DFT results

Q: What does PBE+D4 give for ZnSe [P4/nmm]?
A: The relative energy vs. the sphalerite-type polymorph is 167.7 meV atom⁻¹.

Task: estimate the DFT (r2SCAN) result for GaP [R-3m].
Answer: relative energy vs. the sphalerite-type polymorph 150.0 meV atom⁻¹

Q: What does MACE-MPA-0 (machine-learned potential) give for wurtzite CdS [P63mc] (remark: doubtful: it includes the strain energy of another functional's geometry)?
A: The relative energy vs. the sphalerite-type polymorph is -3.58 meV atom⁻¹.

Task: estimate the DFT (LDA) result for zinc oxide (ZnO) [#194].
Answer: relative energy vs. the sphalerite-type polymorph 279.8 meV atom⁻¹

Q: What does DFT (PBE) give for silicon carbide (SiC) [#194] (remark: doubtful: it includes the strain energy of another functional's geometry)?
A: The relative energy vs. the sphalerite-type polymorph is 820.0 meV atom⁻¹.

Q: What does PBE+D3(BJ) give for wurtzite GaAs [P63mc]?
A: The relative energy vs. the sphalerite-type polymorph is 11.93 meV atom⁻¹.

Q: What does SevenNet-l3i5 (machine-learned potential) give for boron phosphide (BP) [#194] (remark: doubtful: it relaxed to a cell whose proportions differ from the given one's by over 8%)?
A: The relative energy vs. the sphalerite-type polymorph is 1182 meV atom⁻¹.

Q: What does WC give for wurtzite aluminum antimonide [#186] (remark: doubtful: it includes the strain energy of another functional's geometry)?
A: The relative energy vs. the sphalerite-type polymorph is 3.18 meV atom⁻¹.